Calculated properties

DD-PBE0 on HSE06 geometries predicts that the N_i defect in zincblende silicon carbide (3C polytype, charge 0, spin 1/2, about C2v symmetry, nucleus: Si with 4 C at 1.88 to 1.89 Å, 3.1 Å from the atom with the most spin, mean of 2 alike) has a net unpaired spin inside the atomic Voronoi polyhedron of 0.001 electrons.
hybrid DFT (HSE06) gives the Co_i defect in monoclinic hafnium oxide in P2_1/c (charge +3, spin 1, about Ci symmetry, nucleus: Hf with 7 O at 2.03 to 2.24 Å, 3.0 Å from the atom with the most spin, mean of 2 alike) a net unpaired spin inside the atomic Voronoi polyhedron of 0.001 electrons.
hybrid DFT (HSE06) predicts that a Sn_Si-V_Si pair in silicon-I (charge -1, spin 1/2, about C2h symmetry, nucleus: Si with 4 Si at 2.36 to 2.39 Å, 3.93 Å from the atom with the most spin, mean of 4 alike) (remark: sensitive to the k-mesh) has a net unpaired spin inside the atomic Voronoi polyhedron of 0.012 electrons, a local s-channel spin population (PAW-sphere projection) of 0.001 electrons and a spin-up minus spin-down p occupation in the atom's PAW sphere of 0.005 electrons.
hybrid DFT (HSE06) predicts that a vacancy of O next to a vacancy of O in hexagonal La2O3 in P-3m1 (charge -3, spin 3/2, on the O site with 4 La at a mean 2.39 Å and the O site with 4 La at a mean 2.39 Å, about C2h symmetry, nucleus: La with 7 O at 2.37 to 2.78 Å, 3.8 Å from the atom with the most spin, mean of 2 alike) (remark: the ground state is unsure) has a net unpaired spin inside the atomic Voronoi polyhedron of -0.066 electrons, a local s-channel spin population (PAW-sphere projection) of -0.002 electrons, a spin-up minus spin-down p occupation in the atom's PAW sphere of -0.004 electrons, a d contribution to the site's PAW-sphere spin magnetisation of -0.014 electrons and a f-orbital spin population in the atom's PAW sphere of -0.007 electrons.
PBEsol on HSE06 geometries predicts that As on N's site in beta-Si3N4 in P63/m (charge -1, spin 1/2, on the N site with 3 Si at a mean 1.74 Å, about C1 symmetry, nucleus: Si with 4 N at 1.71 to 1.74 Å, 3.2 Å from the atom with the most spin) (remark: this charge is never the stable one) has a net unpaired spin inside the atomic Voronoi polyhedron of 0.034 electrons.
PBEsol on HSE06 geometries gives the V_N defect in orthorhombic disilicon dinitride oxide in Cmc2_1 (charge +2, spin 1/2, about C1 symmetry, nucleus: Si with 1 O at 1.62 Å and 3 N at 1.71 to 1.75 Å, 2.91 Å from the atom with the most spin) (remark: this charge is never the stable one) a net unpaired spin inside the atomic Voronoi polyhedron of 0.006 electrons.
hybrid DFT (HSE06) gives the P_i defect in zincblende gallium phosphide in F-43m (charge 0, spin 1/2, about Cs symmetry, nucleus: Ga with 4 P at 2.33 to 2.41 Å, 2.78 Å from the atom with the most spin, mean of 2 alike) a net unpaired spin inside the atomic Voronoi polyhedron of 0.016 electrons, a spin-up minus spin-down p occupation in the atom's PAW sphere of -0.007 electrons and a d contribution to the site's PAW-sphere spin magnetisation of 0.018 electrons.
hybrid DFT (HSE06) gives a Ge_Si-O_i pair in alpha-quartz silica (charge +1, spin 1/2, about C1 symmetry, nucleus: Si with 4 O at 1.61 to 1.64 Å, 3.22 Å from the atom with the most spin) a net unpaired spin inside the atomic Voronoi polyhedron of 0.000 electrons.
DD-PBE0 on HSE06 geometries gives a N_O-V_O pair in tetragonal hafnium silicate in I4_1/amd (charge +2, spin 1/2, about Cs symmetry, nucleus: Hf with 6 O at 2.04 to 2.32 Å and 1 N at 2.20 Å, 2.2 Å from the atom with the most spin) a net unpaired spin inside the atomic Voronoi polyhedron of -0.007 electrons.
DD-PBE0 on HSE06 geometries predicts that the Si_Sn defect in rutile tin dioxide in P4_2/mnm (charge +1, spin 1/2, about C2v symmetry, nucleus: Sn with 6 O at 2.05 to 2.12 Å, 3.64 Å from the atom with the most spin, mean of 2 alike) has a net unpaired spin inside the atomic Voronoi polyhedron of -0.001 electrons.